Calculated properties

Neutral interstitial Fr in Fr₂WF₆ [Fm-3m] (36-atom cell, from the pure elements) was studied in revTPSS (remark: doubtful: it includes the strain energy of another functional's geometry), where its formation energy E_f equals 0.5 eV.

Within PBEsol, a neutral missing Ti atom in Ti₂PdN [P6₃/mmc] (32-atom cell) is found to have an electronic DOS in a window of about ±0.4 eV centered on the Fermi energy of 0.745 states/eV per atom.

Within WC, SnPb2Si3C4Ge2 [P1] is found to have an electronic DOS in a window of about ±0.4 eV centered on the Fermi energy of 0.265 states/eV per atom.

Within optB88-vdW, Sr₂Ag₄BiSb₃ [C222] is found to have an electronic DOS in a window of about ±0.4 eV centered on the Fermi energy of 0.245 states/eV per atom.